Calculated properties

Hf3TiPt6Ni6 (Fmm2) by PBEsol => E_mix (ref. Ti2Pt3Ni3 and Hf2Pt3Ni3, both Pmmm) 5.704 meV atom⁻¹